First-principles data

gas-phase protonolysis Si(CH₃)₃(N(CH₃)₂) + HBr → SiBr(CH₃)₃ + HN(CH₃)₂
functional: ωB97X-D3(BJ)
length of the new silicon–bromine bond in the first reaction product: 2.24 Å
Mayer bond order of the first product's new silicon–bromine bond: 1.06
partial atomic charge (Hirshfeld) on Si in product 1: 0.37 e
length of the newly formed H–N bond in the second product: 1.01 Å
H-N Mayer BO (bond formed, product 2): 0.98

the transition state of the gas-phase silylation ScBr3 + Si2Cl6 → Sc(SiCl3)Br2 + SiBrCl3, singlet path
functional: ωB97X-D3(BJ)
Si-Br distance (forming bond): 2.23 Å
MBO(Si···Br) for the bond being formed: 1.06

gas-phase silylation TS for NbBr₅ + Si₂Cl₆ → Nb(SiCl₃)Br₄ + SiBrCl₃, singlet path
functional: ωB97X-D3(BJ)
Si-Br distance (forming bond): 2.28 Å
MBO(Si···Br) for the bond being formed: 0.95